Computed values

DFT (PBEsol) gives a (100) slab of Al₂InPd₈ (C2/m, no. 12) (6.4 Å thin film) a work function φ of 4.68 eV.
DFT (PBEsol) predicts that a sheet of Sb3Se4 (remark: doubtful) has a work function φ of 4.58 eV.
DFT (r2SCAN) gives the (010) surface of Ti2Ta2Zn (Fmmm) (6.5 Å film) a work function φ of 4.45 eV.
HSE03 gives the (100) surface of SrAgZnSi2 (I-4m2) (6.4 Å film) a work function φ of 3.78 eV.
r²SCAN+SOC gives a (110) slab of Zn₅Sc₄Sr (P4/mmm, no. 123) (9.6 Å thin film) a work function φ of 3.49 eV.
MS-B86bl predicts that a (100) slab of Pd₃V₂ (Cmcm, no. 63) (13.5 Å thin film) has a work function φ of 4.36 eV.
DFT (r2SCAN) gives a (101) slab of GaRuSr (P4/nmm, no. 129) (11.3 Å thin film) a work function φ of 3.78 eV.
HSE12 predicts that a (100) slab of RhWNb₆ (I4/mmm, no. 139) (11.4 Å thin film) has a work function φ of 4.43 eV.
DFT (r2SCAN) predicts that a (100) slab of TiHf₂Ge₂ (P4/mbm, no. 127) (10.3 Å thin film) has a work function φ of 3.81 eV.
DFT-LDA gives a (101̄0) slab of Cu₂Pt₃ (P3̄m1, no. 164) (4.7 Å thin film) a work function φ of 5.62 eV.
DFT (PBEsol) predicts that a (100) slab of RuRb₂Cl₄Br₂ (I4/mmm, no. 139) (7.1 Å thin film) has a work function φ of 5.79 eV.
DFT (PBEsol) gives the (110) surface of VIrCoAl (F-43m) (6.2 Å film) a work function φ of 4.81 eV.
hybrid DFT (HSE06) gives a (110) slab of ordered Ag₂Te₀.₅Se₂.₅ (I4/m, no. 87) (18.5 Å thin film) a work function φ of 5.10 eV.
r²SCAN+D3(BJ)-ATM predicts that an ultrathin sheet of VHfS₂Se₂ (Cm, no. 8) (1-layer-thick film) (remark: doubtful) has a work function φ of 5.99 eV.
r²SCAN+rVV10 predicts that the (11-20) surface of CoCuSnBi (P3m1) (4.1 Å film) has a work function φ of 4.36 eV.
hybrid DFT (HSE06) predicts that the (110) surface of Mo2C (Pbcn) (7.4 Å film) has a work function φ of 3.79 eV. When Mo2C (phase not stated) is measured, the work function is 4.74 eV.
DFT (PBEsol) predicts that the (001) surface of Sc8Ta (I4/mmm) (4.5 Å film) has a work function φ of 3.14 eV.
DFT (PBEsol) gives a (110) slab of Mn₄TaHf₃ (P4/mmm, no. 123) (4.4 Å thin film) a work function φ of 4.16 eV.
rev-vdW-DF2 gives a (101̄1) slab of ZnPd₆La₂ (P3̄m1, no. 164) (7.6 Å thin film) a work function φ of 3.09 eV.
DFT-LDA predicts that a (110) slab of Al₂ScLa (P4/mmm, no. 123) (10.0 Å thin film) has a work function φ of 3.17 eV.
DFT (r2SCAN) predicts that a (100) slab of CoHf₃Ge₂ (Pnma, no. 62) (5.3 Å thin film) has a work function φ of 4.19 eV.
hybrid DFT (HSE06) gives the (110) surface of IrPdCuGa (F-43m) (6.3 Å film) a work function φ of 4.99 eV.
DFT (r2SCAN) gives a neutral Se vacancy in a sheet of ScSeCl (36-atom cell) a work function φ of 4.57 eV.
optB88-vdW predicts that a (101) slab of Fe₄TaHf₅ (P4/mmm, no. 123) (9.2 Å thin film) has a work function φ of 3.49 eV.
vdW-DF2 gives the (100) surface of CsCu5Se3 (Pmma) (14.9 Å film) a work function φ of 4.45 eV.
hybrid DFT (HSE06) predicts that the (11-20) surface of Pd6AuIn8 (R-3) (7.8 Å film) has a work function φ of 4.40 eV.
DFT-LDA predicts that a (001) slab of Co₂Mn₃ (C2/c, no. 15) (11.7 Å thin film) (remark: doubtful) has a work function φ of 4.30 eV.
DFT-LDA predicts that a (110) slab of InNb₃ (P4/mmm, no. 123) (12.0 Å thin film) has a work function φ of 4.56 eV.
DFT (PBEsol) gives a substitutional Te impurity at the Br site (Te_Br) (next to 3 Mn) in a sheet of Mn₂PbBr₆ (1 out of 18) a work function φ of 5.28 eV.
hybrid DFT (HSE06) predicts that the (010) surface of CaNi2In2 (C2/m) (9.9 Å film) has a work function φ of 3.75 eV.
hybrid DFT (HSE06) gives a (100) slab of Ag₃Mg₄ (I4/mmm, no. 139) (5.0 Å thin film) a work function φ of 3.65 eV.
DFT (PBEsol) predicts that the (11-20) surface of La3P2S (P-3m1) (8.4 Å film) has a work function φ of 2.88 eV.